{"formula": "Cu2HgZn2Si2Te8", "sg": "P-4, #81", "case": "temperature: 300", "xc": "r2SCAN", "κ_ph ∥ c (300 K, BTE, r2SCAN) [W/m-K]": 1.30}
{"formula": "Ba8PtHf7O24", "sg": "P-3m1, #164", "xc": "r2SCAN", "net magnetization [μB/atom]": 0.00}
{"formula": "CeInNSe2", "sg": "R-3m, #166", "case": "carriers: electrons", "xc": "HSE06 with spin-orbit coupling where it matters, over all directions", "CBM effective mass [m0]": 24.48}
{"formula": "InBr3", "sg": "P-3, #147", "xc": "HSE06", "calculated band gap E_g [eV]": 3.17}